Simulation summary

Calculations on the second transition state in the aqueous oxidation of the Si-Ge bond of Si(GeH3)2(OH)-GeH3 (a cluster model of SiGe) by H2O2 with F⁻ (3 further explicit waters, etchant at 1 mol/L, its parts already together, multistep oxidation; at this point: Ge-O forms, Si-Ge breaks, O-O breaks and H transfer) with ωB97M-V/SMD//B3LYP-D4 yield a Wiberg bond order (WBO) of the silicon–germanium bond to the leaving group of 0.72, an intrinsic atomic orbital partial charge on the central silicon atom of 0.92 e and an IAO charge on the leaving Ge of 0.15 e.